Computed values

DFT (r2SCAN) gives Ba8InGa2 (C2/m) a formation energy per atom of -0.30 eV/atom. DFT (r2SCAN) gives NbV2S (Cmcm) a formation energy per atom of -0.63 eV/atom. DFT (r2SCAN) predicts that MoCr2Ni9 (P4/mmm) has a formation energy per atom of 0.02 eV/atom. DFT (r2SCAN) gives ScPdZn2 (Fm-3m) a formation energy per atom of -0.56 eV/atom. DFT (r2SCAN) predicts that FeRhPt (Cmcm) has a formation energy per atom of -0.20 eV/atom. r2SCAN+rVV10 predicts that Ba2Pd2Bi (C2/c) has a formation energy per atom of -0.76 eV/atom. r2SCAN+U gives CuVO3F (P-1) a formation energy per atom of -1.97 eV/atom. DFT (r2SCAN) gives BaIrZnIn2 (P4/mmm) a formation energy per atom of -0.43 eV/atom. DFT (r2SCAN) gives NiIr (R-3m) a formation energy per atom of 0.07 eV/atom. DFT (r2SCAN) predicts that LaPt9In2 (R-3m) has a formation energy per atom of -0.57 eV/atom. DFT (r2SCAN) predicts that KCuZrS3 (Cmcm) has a formation energy per atom of -1.49 eV/atom. DFT (r2SCAN) gives Pd4Ge3Si (Pm) a formation energy per atom of -0.44 eV/atom. DFT (r2SCAN) gives Sr2ScOsO6 double perovskite a formation energy per atom of -2.79 eV/atom. r2SCAN+rVV10 gives SrCaAg2Bi2 (P-3m1) a formation energy per atom of -0.67 eV/atom. r2SCAN+U gives AgMnCrCl6 (P-31c) a formation energy per atom of -1.31 eV/atom. r2SCAN+rVV10 predicts that K2AcPuSe4 (P2/m) has a formation energy per atom of -1.95 eV/atom. DFT (r2SCAN) predicts that Pr2NpO6 (Pnnm) has a formation energy per atom of -3.39 eV/atom. r2SCAN+rVV10 gives Pb4MnS5 (I4) a formation energy per atom of -0.72 eV/atom. DFT (r2SCAN) gives Sr2NiSi2 (C2/m) a formation energy per atom of -0.44 eV/atom. r2SCAN+rVV10 predicts that Y5Bi4P (I4/m) has a formation energy per atom of -1.24 eV/atom. DFT (r2SCAN) gives Sc6C2Sb3 (I4/mmm) a formation energy per atom of -0.92 eV/atom. DFT (r2SCAN) predicts that CaInGa (P-6m2) has a formation energy per atom of -0.58 eV/atom. DFT (r2SCAN) gives CsWAsO6 (Ima2) a formation energy per atom of -1.98 eV/atom. r2SCAN+rVV10 predicts that C10H10O4 (P-1) has a formation energy per atom of -0.28 eV/atom.